r²SCAN+rVV10 with HSE06 band edges predicts that Br on the As site in indium arsenide InAs (Δμ_i = 0 for all elements, relative to the elemental phases) (remark: not checked against measurements) has a formation energy for EF in the middle of the band gap of -0.40 eV and a ground-state defect charge for EF − EV = Eg/2 of 2 e. a collision-limit estimate on CCSD(T)//PBE0-D3(BJ) with Lindemann falloff predicts that the gas-phase reaction Rh(CH2CHCH2)(CO)2 → Rh(CO)2 + CH2CHCH2 (remark: not checked against measurements; the program warned about an electronic state) has a log10 of the upper limit to the rate constant in s⁻¹ at 300 °C in 100 Pa of N2 of -10.9. HISS predicts that Li on Hf's site in monoclinic HfO2 (P21/c) (net spin 3 μB at charge +2 and 2 μB at charge +1) (remark: the same atoms are lower as another defect; the spin is unsure; such values missed their lab check) has an energy of the effective phonon mode at charge +2, 1D configuration coordinate for the +2/+1 transition of 27 meV, a Franck–Condon shift dFC in charge state +1, from the geometry of charge state +2 of 1.47 eV, a Huang–Rhys factor in charge state +1, starting from the geometry of charge state +2 of 44, an energy of the effective phonon mode at charge +1, 1D configuration coordinate for the +2/+1 transition of 29 meV and a 0 K emission peak width (FWHM) for capture of a CBM electron by the +2 charge state of 0.56 eV. r²SCAN+rVV10//rev-vdW-DF2 predicts that dissociation of adsorbed SiFI2 into adsorbed SiI2 and an adsorbed F atom on Si-terminated PtSi(011) (axes b < a < c) (remark: not checked against measurements) has a reaction energy relative to isolated adsorbed species, without coadsorbate interactions of -0.41 eV. B3LYP-D4/C-PCM predicts that the first intermediate in the aqueous cleavage of the Si-O bond of Si(OSiH3)2F-OSiH3 (a cluster model of SiO2) by HF with acetic acid (3 further explicit waters, etchant at 1 mol/L, its parts already together, associative path; at this point: adduct) has a Si-O bond distance (bond to the leaving group) of 1.657 angstrom. r2SCAN meta-GGA predicts that an O atom (bonded to 2 In and 1 Ga; 3.63 Å from the defect) at an O vacancy (charge 0; the missing O was bonded to 2 In and 2 Zn; nearest metals In at 1.7 Å, In at 2.2 Å, Zn at 2.2 Å, Zn at 2.6 Å and In at 3.4 Å) in amorphous oxide with a metal composition of In:Ga:Zn = 4:2:3 (remark: such values missed their lab check; a learned potential made the glass) has a nuclear quadrupole coupling constant C_Q of ¹⁷O of -3.68 MHz and an electric field gradient asymmetry parameter of 0.61. CCSD(T)//ωB97X-D3(BJ) gives the gas-phase dissociative electron attachment e⁻ + PF2Br → PFBr⁻ + F (remark: not checked against measurements) a thermodynamic energy threshold E_thr at 0 K of 3.88 eV. optB88-vdW on rev-vdW-DF2 geometries gives an ordered monolayer of the phosphonic acid C11H25O3P (R-PO(OH)2 → RPO3H* + ½ H2, R = undecyl) on bare W(110) substrate (packing density 4.72 molecules/nm², 1 per supercell) (remark: this kind of calculation missed its lab check; such changes were mostly too negative; noisy by about 0.05 eV) a work function change upon coating of -3.05 eV.